At the HSE06 level, a neutral Fe-on-Zn antisite (next to 4 Ni and 8 Zn) in FeNiZn2 (P4mm) (32-atom cell) (remark: doubtful) shows a net spin magnetization integrated over the cell of 30.5 μB.
According to HISS, the Br$_{S}$ defect in 1T-niobium disulfide (1 out of 18) has a near-Fermi-level density of states (DOS, window half-width ≈ 0.4 eV) of 0.295 states/eV per atom.
According to LDA, a (1 0 0) slab of Hf$_4$RhPd (Cmmm) (film thickness 9.2 Å) has a work function φ of 3.79 eV.
According to r2SCAN+SOC, the N$_{i}^{0}$ defect in TiNb$_3$C$_3$ (R3m) (28-atom supercell) has a near-Fermi-level density of states (DOS, window half-width ≈ 0.4 eV) of 0.324 states/eV per atom.